Simulation summary

formula, space group, theory, enthalpy of formation [eV/atom]
HfSc2Mg, P4/mmm, PBEsol, 0.0